{"compound": "(100)-oriented tetragonal CaFe2PAs surface", "space_group": "I4mm, No. 107", "system": "3.9 Å thick", "method": "PBE", "remark": "doubtful", "CBM depth below vacuum [eV]": 4.6}